Calculated properties

| crystal | space group | case | method | result |
|---|---|---|---|---|
| Ge₁₀Si₅C | P1 | neutral vacancy on the silicon sublattice (V_Si) (site 3 of 5), 32-site supercell | LDA | density of states within about 0.4 eV of the Fermi level 0.163 states/eV per atom |
| Pt₉Zn₂Sn | P4/mmm | neutral interstitial carbon (Cᵢ), 24-site supercell | r2SCAN | largest shift of a host atom 0.227 Å |
| Pt₃AuZn₄(110) surface | P4/mmm | 4.0 Å thick film | PBEsol | density of states within about 0.2 eV of the Fermi level 0.416 states/eV per atom |
| LiNaPb₂Br₅Cl | P1 | - | PET-OMat-S+D3(BJ) (machine-learned potential) | shear modulus (Hill average) 7.37 GPa; Young's modulus (Hill average) 19.80 GPa; highest zone-centre vibration of the computed cell 243.2 cm⁻¹; energy of mixing from LiNaPb2Cl6 and LiNaPb2Br6 in the R3 structure 0.271 meV/atom; Poisson's ratio (Hill average) 0.343; longitudinal speed of sound in a polycrystal 2.508 km/s |